DFT results

monoclinic Ti5Co6Ni (No. 12), neutral vacant Co site (next to 5 Co, 2 Ni and 6 Ti), vs. pure elements, 24 atoms/cell; r²SCAN+rVV10 (remark: doubtful: it includes the strain energy of another functional's geometry); defect formation enthalpy ΔH_f 0.70 eV
TiMo6Al (C2/m), neutral Mo vacancy (next to 2 Al, 4 Mo and 2 Ti), 24-atom cell, from the pure elements; r²SCAN; defect formation enthalpy ΔH_f 2.88 eV